DFT results

compound  space group  system  functional  remark  result  observed
Cu2O3  R-3c  -  r2SCAN+U+rVV10  -  largest atomic moment 0.89 μB; magnetisation 0.00 T; lead of parallel spins over the best other order -104 meV per magnetic atom  -
Mn2F5  P-1  -  HSE06  -  theoretical least direct gap 2.95 eV; density 3.58 g/cm³; energy above competing phases -6 meV/atom  Mn2F5 (phase not stated): density = 3.93 g/cm³ (powder, X-ray density from the cell, X-ray diffraction)
WHfO5  P21/c  -  r2SCAN+rVV10  -  density 8.74 g/cm³; energy above competing phases 32 meV/atom; cohesive energy 7.15 eV/atom  -
Cr2Se2S  P-1  -  r2SCAN+rVV10  the magnetic order is undecided  largest atomic moment 2.73 μB; magnetisation 0.00 T; lead of parallel spins over the best other order -6 meV per magnetic atom  -
SnMnMg2O6  R3  -  r2SCAN+U+rVV10  -  largest atomic moment 2.65 μB; magnetisation 0.34 T; lead of parallel spins over the best other order 3 meV per magnetic atom  -
CuKCl2F  P-1  -  r²SCAN  the magnetic order is undecided  largest atomic moment 0.63 μB; magnetisation 0.00 T; lead of parallel spins over the best other order -0.3 meV per magnetic atom  -
TaInO2  P21/c  -  r²SCAN  -  energy of formation -2.09 eV per atom  -
Zr3S  Cm  (101) surface  r²SCAN  -  surface energy 1.13 J/m²  -